DFT results

- orthorhombic Ti$_{6}$SrBa$_{3}$HO$_{13}$ (Cmmm): r2SCAN total magnetic moment per atom 0.00 μ_B/atom